{"compound": "(100)-oriented orthorhombic GeNi surface", "system": "5.3-Å-thick slab", "method": "LDA", "remark": "doubtful", "density of states N(E) averaged over approximately EF ± 0.2 eV [states/eV per atom]": 0.525}
{"compound": "Ag", "system": "film with its surfaces parallel to the (001) planes, ~10 Å thick, outermost Ag replaced by Ir", "method": "PBE", "remark": "doubtful", "density of states N(E) averaged over approximately EF ± 0.2 eV [states/eV per atom]": 0.994}
{"compound": "CuAl7", "space_group": "R-3m", "system": "(11-20) surface, 5.7 Å film", "method": "LDA", "density of states N(E) averaged over approximately EF ± 0.2 eV [states/eV per atom]": 0.454}
{"compound": "SrCa5", "space_group": "C2/m", "method": "PBEsol", "density of states N(E) averaged over approximately EF ± 0.2 eV [states/eV per atom]": 1.171}
{"compound": "(001)-oriented rock-salt NSc surface", "space_group": "Fm-3m", "system": "13.4-Å-thick slab", "method": "PBEsol", "density of states N(E) averaged over approximately EF ± 0.2 eV [states/eV per atom]": 0.017}
{"compound": "(10-10)-oriented β-Pt2Si surface", "system": "5.6-Å-thick slab", "method": "vdW-DF2", "density of states N(E) averaged over approximately EF ± 0.2 eV [states/eV per atom]": 0.410}
{"compound": "NZr", "system": "film with its surfaces parallel to the (10-10) planes, ≈8-Å-thick layer", "method": "PBEsol", "density of states N(E) averaged over approximately EF ± 0.2 eV [states/eV per atom]": 0.379}
{"compound": "Cu2Zn", "space_group": "C2/m", "method": "LDA", "density of states N(E) averaged over approximately EF ± 0.2 eV [states/eV per atom]": 0.273}
{"compound": "HfZrAs4", "space_group": "Pmn21", "system": "(100) surface, 5.5 Å film", "method": "PBE", "density of states N(E) averaged over approximately EF ± 0.2 eV [states/eV per atom]": 0.435}
{"compound": "(10-10)-oriented Fe2Ni surface", "space_group": "P-3m1", "system": "16.8-Å-thick slab", "method": "LDA", "remark": "doubtful", "density of states N(E) averaged over approximately EF ± 0.2 eV [states/eV per atom]": 1.361, "spin polarization around the Fermi energy [%]": -25.20, "largest local spin magnetic moment μ_spin [Bohr magnetons]": 2.592}
{"compound": "(110)-oriented ordered Ba0.5Sr0.5PtSb3 surface", "space_group": "Amm2", "system": "10.6-Å-thick slab", "method": "r2SCAN", "remark": "doubtful", "density of states N(E) averaged over approximately EF ± 0.2 eV [states/eV per atom]": 0.429}
{"compound": "RuIrNiCu", "space_group": "Pmm2", "system": "(110) surface, 8.7 Å film", "method": "PBE", "density of states N(E) averaged over approximately EF ± 0.2 eV [states/eV per atom]": 1.162}